First-principles data

Crystal & Case & Functional & Remark & Result \\
\hline
single Cr atom on free-standing ML 1H-MoTe$_{2}$ with one empty Te column & - & HSE06+rVV10 on r²SCAN+rVV10 geometries & not checked against measurements; assumes that the spin changes freely; leaving the opening costs more & through-plane migration barrier across the sheet from the landing site 1.12 eV \\
Y adatom on Al/Y-terminated D019 Al3Y(0001) & bulk-terminated surface & RPBE + transition-state theory with r²SCAN vibrations & the same calculation in r2SCAN missed its lab check on pure metals' adatoms; this ideal face wouldn't be stable in equilibrium & log10 D$_{defect}$ (cm²/s) at 300 °C -15.7; log10 [δ_sD_s (cm³/s)], 100 °C, stoichiometric compound -37.1; log10 [δ_sD_s (cm³/s)], 300 °C, stoichiometric compound -27.1; log10 [δ_sD_s (cm³/s)], 400 °C, stoichiometric compound -24.3 \\
(010)-oriented 180° domain boundary in polar orthorhombic HfO$_{2}$, space group Pca2_1 & half-unit-cell shift of the polar layers, tetragonal pattern preserved, -1% biaxial strain transverse to the polar axis & r²SCAN+rVV10 & not checked against measurements & calculated electronic band gap (of a single domain, on the supercell's k-mesh) 5.0 eV; calculated electronic band gap (with the walls, on the supercell's k-mesh) 4.9 eV; VBM shift relative to a single domain 0.07 eV; ΔE$_{CBM}$ (vs. single domain) 0.00 eV \\
amorphous In-Ga-Zn oxide (In:Ga:Zn = 5:1:6) & Zn atom (bonded to 4 O; 3.69 Å from the defect) at an O vacancy holding one H (charge -1; as H on metal; the missing O was bonded to 1 In, 1 Ga and 1 Zn; nearest metals Ga at 1.8 Å, Zn at 2.1 Å, In at 2.7 Å, In at 3.0 Å and Zn at 3.0 Å) & HSE06 on r²SCAN geometries & such values missed their lab check; a learned potential made the glass; it may ionize in a larger cell; metals trap two of the electrons, and in HSE06 such forms are almost never as stable as charge +1; includes a lasting rearrangement of the glass & C_Q(⁶⁷Zn) 38.2 MHz \\
the gas-phase reaction FeCpMe(CO)2 → FeCpMe(CO) + CO & - & ωB97M-V//PBE0-D3(BJ) & this method missed its lab check; unsure, as CCSD(T) disagrees & BDE_298 110.9 kJ mol⁻¹; Δ$_{r}$G (298 K, 1 bar) 56 kJ mol⁻¹; Δ$_{r}$G (500 K, 1 bar) 18 kJ mol⁻¹; Δ$_{r}$G (700 K, 1 bar) -19 kJ mol⁻¹ \\
gaseous SiCpF2 & name: (cyclopentadienyl)difluorosilicon & CCSD(T)//ωB97X-D3(BJ) & not checked against measurements & vertical IE 8.82 eV; adiabatic IP (cation undergoes rearrangement) 6.70 eV; EA (vertical) 1.27 eV; adiabatic EA with rearrangement of the anion 2.22 eV; E(neutral) − E(anion) at the rearranged anion geometry 3.07 eV \\
amorphous InGaZnO_x (In/Ga/Zn molar ratio 2/2/1) & O atom (bonded to 2 In, 1 Ga and 1 Zn; 3.14 Å from the defect) at interstitial H (charge +1; as a hydroxyl; nearest metals Zn at 2.3 Å, Zn at 2.5 Å, In at 2.7 Å, Ga at 2.9 Å and Ga at 3.0 Å) & DFT-r2SCAN & such values missed their lab check; a learned potential made the glass; includes a lasting rearrangement of the glass & C_Q(¹⁷O) 2.49 MHz; EFG asymmetry parameter η 0.84 \\
hydroxylated α-Al$_{2}$O$_{3}$(0001) with 15.3 bridging OH/nm², after adsorption of 2.9 HF/nm² & reaction HF(g) → HF(surface, split or whole), A = 1.37 nm² per surface cell & r²SCAN+rVV10 & not checked against measurements; a rebuilt layer, which a real surface needn't reach & mean reaction energy between zero coverage and this coverage -1.36 eV; ΔE$_{r}$ averaged over the coverage interval starting at 1.5 nm⁻² and ending at this coverage -1.36 eV \\